Calculated properties

BaSrHfTiO<sub>6</sub> in F-43m, no. 216 / B3LYP (remark: doubtful: it includes the strain energy of another functional's geometry) / mixing energy relative to BaSrTi<sub>2</sub>O<sub>6</sub> and BaSrHf<sub>2</sub>O<sub>6</sub> in the I4mm structure: 5.204 meV atom⁻¹